DFT results

compound; symmetry; system; method; remark; net spin moment [μB/atom]
PrTeCl; P4/nmm, No. 129; -; PBEsol; -; 0.67
terbium platinum phosphide (TbPtP); P-6m2, No. 187; -; PBEsol; -; 2.01
CuGdOSe(1 0 0) slab; P4/nmm, No. 129; thickness t = 7.8 Å; r²SCAN; -; 1.75
TmPd2Si2; I4/mmm; (100) surface, 6.1 Å film; PBEsol; -; 0.25
CoCu2Ca2O2S2; I4/mmm, No. 139; -; BEEF-vdW; doubtful; 0.14
PtNi3 intermetallic; R-3m, No. 166; (10-10)-oriented surface, thickness t = 4.5 Å; HISS; -; 0.83
yttrium manganese boride (YMn2B2); I4/mmm, No. 139; -; r²SCAN-L; -; 0.37
Ti3IrCo2 intermetallic; P-3m1, No. 164; (10-10)-oriented surface, thickness t = 7.3 Å; BEEF-vdW; -; 0.03